First-principles data

We ran GGA-PBEsol on alpha-GaLiO2 (uniaxial [11-20] strain of +2.4%, laterally clamped) and found that its hole effective mass mh* harmonically averaged over directions is 1.563 m_0, its strain energy is 4.681 meV atom⁻¹ and its axial stress under uniaxial loading (tensile positive) is 7.410 GPa. When Zn3Se2 (P4mm, No. 99) is calculated with GGA-PBEsol, the hole effective mass mh* harmonically averaged over directions is 0.516 m_0. We ran PBE+D3 on Ga3LuO6 (Cm) and found that its hole effective mass mh* harmonically averaged over directions is 0.940 m_0, its arithmetic mean of the Voigt and Reuss shear moduli is 56.20 GPa and its Hill Young's modulus EH is 148.9 GPa. We ran GLLB-SC on CdZnSeTe (Pmm2, No. 25) (ε_[010] = -1%, uniaxial) and found that its hole effective mass mh* harmonically averaged over directions is 0.227 m_0. When an ultrathin sheet of SnGeSe4 (under an in-plane biaxial strain of +2.4%) is calculated with SCAN, the hole effective mass mh* harmonically averaged over directions is 0.382 m_0. We ran r²SCAN on WMoMgBaO8 (I-4, No. 82) (remark: doubtful) and found that its hole effective mass mh* harmonically averaged over directions is 1.971 m_0. We ran GGA-PBEsol on TiZrHf2Se8 (I-4, No. 82) (remark: doubtful: the gap is so narrow that the bands may be inverted) and found that its hole effective mass mh* harmonically averaged over directions is 0.297 m_0. When Mo2Se3Te (P3m1, No. 156) (+2.4% (0001) biaxial strain, out-of-plane dimension fixed) is calculated with GLLB-SC, the hole effective mass mh* harmonically averaged over directions is 1.025 m_0. We ran WC on Ba3SrZr2O8 (Amm2) (+3% uniaxial strain along [001]) (remark: doubtful) and found that its hole effective mass mh* harmonically averaged over directions is 1.496 m_0. We ran GGA-PBE on Ag4In2Cl5Br (P3m1, No. 156) (+2% (10-10) biaxial strain, out-of-plane dimension fixed) and found that its hole effective mass mh* harmonically averaged over directions is 1.120 m_0, its strain energy is 2.526 meV atom⁻¹ and its average in-plane stress (σxx + σyy)/2 (tensile > 0) is 0.660 GPa. When an ultrathin sheet of CdSnSe2 (+3% uniaxial strain along the shortest lattice vector) is calculated with WC, the hole effective mass mh* harmonically averaged over directions is 0.677 m_0. We ran rev-vdW-DF2 on PbBeF4 (Pnma, No. 62) (pressurized to 0.5 GPa) (remark: doubtful) and found that its hole effective mass mh* harmonically averaged over directions is 2.795 m_0.